Computed values

We ran r2SCAN meta-GGA on CdInSbTe (R3m) and found that its density is 5.61 g/cc, its formation energy with respect to competing phases is 18 meV atom⁻¹ and its atomization energy per atom is 2.46 eV/atom.

We ran r2SCAN meta-GGA on orthorhombic MgGa2O4 (magnesium gallium oxide) (Pnma, no. 62) and found that its formation energy per atom is -2.3 eV/atom.

When triclinic Zr7MgO15 (P-1, no. 2) is calculated with r2SCAN meta-GGA, the density is 5.62 g/cc, the formation energy with respect to competing phases is 78 meV atom⁻¹ and the atomization energy per atom is 7.24 eV/atom.

When the (001) surface of HfZrN2 (I41/amd) is calculated with r2SCAN meta-GGA, the E_surf is 1.6 J/m^2.

We ran r2SCAN+rVV10 on tetragonal SnZr5Te2 (101) (I4/mcm, no. 140) and found that its WF is 3.8 eV.

We ran r2SCAN meta-GGA on Ag2Al7 (P-31m) and found that its formation energy per atom is 0.0 eV/atom.

When tetragonal HfGeO4 (hafnium germanate) (I41/a, no. 88) (temperature: 300) is calculated with r2SCAN+rVV10, the lattice thermal conductivity along the c axis at room temperature (BTE, r2SCAN) is 10.43 W m⁻¹ K⁻¹.

When V6GeAs (Pm-3) is calculated with r2SCAN with the coupling to phonons, the linear specific heat coefficient at the r2SCAN level is 32.85 mJ/(mol K²).

We ran r2SCAN meta-GGA on tetragonal Al2SiO5 (I41/amd, no. 141) and found that its density is 3.38 g/cc, its formation energy with respect to competing phases is 17 meV atom⁻¹ and its atomization energy per atom is 6.45 eV/atom. Experimentally, Al2SiO5 (andalusite, Pnnm) has a density of 3.145 g/cm³ (natural chiastolite, crystal density).

We ran Boltzmann equation in r2SCAN on wurtzite beryllium telluride (temperature: 300) and found that its average lattice thermal conductivity at room temperature (r2SCAN) is 60.2 W m⁻¹ K⁻¹, its κ_lat along the lowest-conductivity axis (T = 300 K, BTE, r²SCAN) is 58.06 W m⁻¹ K⁻¹, its κ_L anisotropy (max/min) at room temperature from the r²SCAN phonon BTE is 1.06, its mean relative spectral width of the phonon modes at room temperature from Boltzmann transport theory at the r²SCAN level is 0.25 % and its fraction of the phonon thermal conductivity carried by interband tunneling at room temperature (r2SCAN BTE) is 0.05 %.

When tetragonal BeZnO2 (P41212, no. 92) is calculated with r2SCAN meta-GGA, the formation energy per atom is -2.2 eV/atom.

When tetragonal Nb2TaB3O12 (I41/amd, no. 141) is calculated with r2SCAN meta-GGA, the atomic volume is 9 Å^3/atom.

We ran r2SCAN meta-GGA on In6SnO7(OH)7 (P1) and found that its calculated VBM–CBM gap is 0.0 eV.

We ran linear response in r2SCAN on Zr3TiN4 (R-3m) and found that its λ_e-ph is 0.83.

We ran r2SCAN+rVV10 on KNaZn2As2 (P-3m1) and found that its total magnetic moment per atom is 0.0 Bohr magnetons per atom.

We ran r2SCAN meta-GGA on BaSn2Sb2 (R-3m) and found that its total magnetic moment per atom is 0.0 Bohr magnetons per atom.